Calculated properties

With PBEsol, we obtain for SnPbZrTiO6 (Pmm2) (remark: doubtful: the cell and its end members may not have kept one structure) an energy of mixing ΔE_mix (reference states: Pb2ZrTiO6 and Sn2ZrTiO6, both in space group P4mm) of -0.415 meV/atom.